Computed values

Q: What does HISS give for the (010) surface of PdNiGe2 (P21/m) (5.3 Å film) (remark: doubtful: it includes the strain energy of another functional's geometry)?
A: The specific surface energy is 1.3 J/m².

Q: What does HSEsol give for a (10-10)-oriented GeNi2Y surface (P63/mmc, hexagonal) (d_slab = 7.0 Å)?
A: The WF is 3.4 eV.

Q: What does r2SCAN give for AgGaSTe (Cc, monoclinic)?
A: The effective mass of electrons is 0.12 m0.

Task: estimate the r²SCAN+D3(BJ) result for a 2D sheet of Te3V2 (C2/m, monoclinic) (thickness of 2 layers).
Answer: nearest-neighbor distance averaged over all atoms 2.661 Å, vertical distance between the top and bottom atoms 11.92 Å and mean spacing of neighbouring layers 7.293 Å

Task: estimate the PBEsol result for Co2Ni3Pt2 (R3m, rhombohedral).
Answer: electronic density of states near the Fermi level (within about 0.4 eV) 1.199 states/eV per atom, spin polarisation in the vicinity of the Fermi level -62.26 % and largest local magnetic moment (spin contribution) 1.847 μ_B

Task: estimate the WC result for a (100)-oriented GaNi7P2 surface (I4/mmm, tetragonal) (d_slab = 5.4 Å).
Answer: electronic density of states near the Fermi level (within about 0.2 eV) 0.605 states/eV per atom

Task: estimate the SOGGA result for W substituting for U in Ba2UMnO6 (Fm-3m) (1 in 4).
Answer: cell spin magnetic moment 20 μ_B and largest local magnetic moment (spin contribution) 4.108 μ_B

Q: What does HSEsol give for AgSb5Sn4 (I4/mmm, tetragonal)?
A: The electronic density of states near the Fermi level (within about 0.4 eV) is 0.401 states/eV per atom.

Q: What does r²SCAN+rVV10 give for a 2D sheet of Pt2Se3Te (C2/m, monoclinic) (thickness of 3 layers)?
A: The E_vac − E_CBM is 4.7 eV.

Task: estimate the PBEsol+SOC result for a (001)-oriented CrHf2N3 surface (Immm, orthorhombic) (d_slab = 9.2 Å).
Answer: WF 3.6 eV

Task: estimate the r²SCAN+rVV10 result for a neutral Co vacancy in CoPdZn6 (P4/mmm) (32-atom cell).
Answer: electronic density of states near the Fermi level (within about 0.4 eV) 0.407 states/eV per atom

Q: What does HSE06 give for a substitutional silicon impurity at the gallium site in Ba2Ga4Pt5 (Fmmm, orthorhombic) (sublattice concentration 1/12)?
A: The energy of substitution is 0.0 eV.

Q: What does r2SCAN give for a film with its surfaces parallel to the (110) planes of AlTaTiW (t ≈ 12 Å, outermost Al atoms replaced with Ga)?
A: The calculated energy band gap is 0.0 eV.

Task: estimate the r2SCAN result for RuTa6V (I4/mmm, tetragonal).
Answer: electronic density of states near the Fermi level (within about 0.4 eV) 0.944 states/eV per atom

Task: estimate the r2SCAN result for neutral interstitial aluminum in Al2As3In2P (Amm2, orthorhombic) (32 atoms per supercell).
Answer: greatest distance moved by any host atom 0.205 Å

Q: What does PBEsol give for a (010)-oriented Al4As3InSb2 surface (Imm2, orthorhombic) (d_slab = 6.3 Å)?
A: The specific surface energy is 0.7 J/m².

Q: What does rigid-ion Morse (force field) give for O8Si3Sn (P-4m2, tetragonal) (remark: doubtful: the cell and its end members may not have kept one structure)?
A: The E_mix (ref. SiO2 and SnO2, both Fd-3m) is 35.12 meV/atom.

Task: estimate the r²SCAN+SOC result for Pd6AlSn2 (P-62m).
Answer: electronic density of states near the Fermi level (within about 0.4 eV) 0.311 states/eV per atom

Task: estimate the N12 result for Te substituting for As in Cs2In2As2O (C2/m) (1 in 8) (remark: doubtful: it includes the strain energy of another functional's geometry).
Answer: energy of substitution 0.0 eV

Q: What does r2SCAN give for a substitutional ruthenium impurity at the titanium site (site 2 of 2) in γ-trititanium pentaoxide (sublattice concentration 1/12)?
A: The unit cell dimension a is 10.16 Å, the lattice parameter b is 5.016 Å, the lattice constant c is 7.201 Å, the average distance from the impurity site to the 6 nearest atoms is 2.082 Å and the relative change in mean atomic volume is 0.686 %.

Task: estimate the LDA result for neutral hydrogen at an interstitial site in BiCd2O6Y (R3, rhombohedral) (pure-element reservoirs, 30-atom supercell) (remark: doubtful: it includes the strain energy of another functional's geometry).
Answer: formation enthalpy -1.0 eV

Task: estimate the SOGGA result for a (110)-oriented Ni3Se4Te2 surface (C2/m, monoclinic) (d_slab = 3.6 Å) (remark: doubtful: the average over energy may be far from the value at the Fermi level itself, and can even change the other way).
Answer: electronic density of states near the Fermi level (within about 0.2 eV) 0.579 states/eV per atom

Task: estimate the r²SCAN+SOC result for L12 Ir3Nb.
Answer: electronic density of states near the Fermi level (within about 0.2 eV) 0.355 states/eV per atom and avg. Fermi velocity vF 6.114 10⁵ m/s

Q: What does HSE06 give for a (110)-oriented AsLa2P surface (P4/mmm, tetragonal) (d_slab = 12.1 Å)?
A: The calculated Eg^dir is 0.177 eV.